Crystal; System; Method; ¹³C isotropic hyperfine parameter a_iso [MHz]; Anisotropic ¹³C HFC A_aniso (A∥ = A_iso + 2A_aniso) [MHz]; ∫(ρ↑ − ρ↓) dV over the atom's Voronoi cell [electrons]; Local s-channel spin population (PAW-sphere projection) [electrons]; net p-electron spin within the atom's projector augmented-wave sphere [electrons]
4H-CSi; Cl-on-C substitution next to a N interstitial (Cl_C–N_i), 4H polytype, charge -1, spin 1/2, on the hexagonal site of C, about Cs symmetry, nucleus: C with 4 Si at 1.83 to 1.90 Å, 1.9 Å from the atom with the most spin, mean of 3 alike; HSE06 hybrid DFT; 54.1; 4.62; 0.058; 0.008; 0.024